Calculated properties

rev-vdW-DF2 run on pristine (111) facet of Rh, ordered monolayer of the phosphonic acid C8H19O3P (R-PO(OH)2 → RPO3* + H2, R = octyl) (remark: not checked against measurements; a small difference, which magnifies errors) finished: differential reaction energy per molecule from 3.22 to 4.02 molecules/nm² (negative = favorable) = -1.5 eV, differential reaction energy per molecule from 4.02 to 4.60 molecules/nm² (negative = favorable) = -1.2 eV